Benchmark for Nb5Si3 (P63/mcm)

Lattice constant c. Calculations give 5.246 Å with r²SCAN, 5.196 Å with DFT-LDA, 5.273 Å with GGA-PBE and 5.221 Å with GGA-PBEsol. Experiment gives 5.24 Å (D8_8).

Lattice constant a. Calculations give 7.507 Å with GGA-PBEsol, 7.565 Å with GGA-PBE, 7.552 Å with r²SCAN and 7.47 Å with DFT-LDA. Experiment gives 7.52 Å (D8_8) and 7.521 Å (hexagonal, stabilized by carbon, nitrogen and boron).

Density. Calculations give 7.154 g/cm³ with GGA-PBEsol, 6.975 g/cm³ with GGA-PBE, 7.04 g/cm³ with derived from the RPA on the volume (on r²SCAN's orbitals), 7.05 g/cm³ with r²SCAN+rVV10, 7.02 g/cm³ with r²SCAN and 7.259 g/cm³ with DFT-LDA. Experiment gives 7.05 g/cm³ (hexagonal, stabilized by carbon, nitrogen and boron).